Within PBE, InAl3O6 (Cm) is found to have a hole effective mass (harmonic mean over directions) of 5.375 m_0.
Within PBE, Ge4SSe7 (C2) (+1.5% biaxial strain in the (010) plane, other dimensions held) (remark: doubtful) is found to have a hole effective mass (harmonic mean over directions) of 0.560 m_0.
Within PBE, tetragonal lead titanium oxide (+1% biaxial strain in the (001) plane) (remark: doubtful: it relaxed to a cell whose proportions differ from the given one's by over 8%) is found to have a hole effective mass (harmonic mean over directions) of 0.593 m_0, an E_strain of 1.381 meV per atom and a mean in-plane stress σ∥ (positive = tensile) of 1.478 GPa.
In3AlP2As2 (Cm) was studied in PBEsol, where its hole effective mass (harmonic mean over directions) equals 0.107 m_0.
Within PBEsol, La2GeSiO7 (Cm) (on the lattice of In2GeSiO7) is found to have a hole effective mass (harmonic mean over directions) of 2.218 m_0.
Li2TaNbO6 (R3) (+0.8% biaxial strain in the (0001) plane) was studied in mBJ (remark: doubtful), where its hole effective mass (harmonic mean over directions) equals 2.671 m_0.
ScInGa2O6 (R3) was studied in r2SCAN (remark: doubtful), where its hole effective mass (harmonic mean over directions) equals 1.946 m_0.
Within LDA, KBiHf2O6 (P4/mmm) (remark: doubtful) is found to have a hole effective mass (harmonic mean over directions) of 1.736 m_0.
Within WC, HgZn3Se2Te2 (Pmm2) (+1.5% uniaxial strain along [100], other dimensions held) (remark: doubtful: the gap is so narrow that the bands may be inverted) is found to have a hole effective mass (harmonic mean over directions) of 0.088 m_0.
Within optB88-vdW, GeSiP2 (P3m1) (remark: doubtful) is found to have a hole effective mass (harmonic mean over directions) of 0.447 m_0.
ZrGeSi2O8 (C2) was studied in GLLB-SC (remark: doubtful), where its hole effective mass (harmonic mean over directions) equals 3.584 m_0.
MgZn3O4 (Cc) (-3% biaxial strain in the (001) plane) was studied in r2SCAN, where its hole effective mass (harmonic mean over directions) equals 0.807 m_0, its E_strain equals 12.23 meV per atom and its mean in-plane stress σ∥ (positive = tensile) equals -5.261 GPa.
Within PBE, HfTiSi2O8 (I-4m2) (+2.4% biaxial strain in the (001) plane, other dimensions held) is found to have a hole effective mass (harmonic mean over directions) of 2.231 m_0 and a mean in-plane stress σ∥ (positive = tensile) of 8.984 GPa.
Within PBEsol, Sc4Al3N7 (R-3m) is found to have a hole effective mass (harmonic mean over directions) of 0.455 m_0.
MgZn2S3 (P3m1) was studied in PBE, where its hole effective mass (harmonic mean over directions) equals 0.542 m_0.
W2TeO9 (Cmmm) (+3% shear strain between [001] and [010]) was studied in PBE (remark: doubtful), where its hole effective mass (harmonic mean over directions) equals 1.709 m_0.
Within RPBE, Zr3HfO8 (Pmm2) (remark: doubtful) is found to have a hole effective mass (harmonic mean over directions) of 1.628 m_0.
Within PBEsol, SnSi5C6 (P3m1) (at 1.5 GPa) is found to have a hole effective mass (harmonic mean over directions) of 0.611 m_0.
Within PBEsol, SnGe2S3 (P3m1) (remark: doubtful: the gap is so narrow that the bands may be inverted) is found to have a hole effective mass (harmonic mean over directions) of 0.115 m_0.
Within r2SCAN, a 2D slab of WSSe (+1% biaxial strain in its plane) is found to have a hole effective mass (harmonic mean over directions) of 2.108 m_0, an E_strain of 3.093 meV per atom and an average in-plane stress (tensile positive) of 1.663 N/m.
NaAu3Se2 (P-3m1) was studied in PBEsol+D3(BJ), where its hole effective mass (harmonic mean over directions) equals 0.321 m_0, its GH equals 9.66 GPa, its Hill Young's modulus EH equals 26.56 GPa, its stiffness matrix element C11 equals 53.82 GPa and its stiffness matrix element C12 equals 45.74 GPa.
Ge3HfTi2O9 (P4/mmm) was studied in PBE, where its hole effective mass (harmonic mean over directions) equals 1.585 m_0.
Within PBEsol, Si2CN4 (Aea2) (-2% biaxial strain in the (001) plane) (remark: doubtful) is found to have a hole effective mass (harmonic mean over directions) of 2.333 m_0.
In4GaP4As (Cm) was studied in GLLB-SC, where its hole effective mass (harmonic mean over directions) equals 0.175 m_0.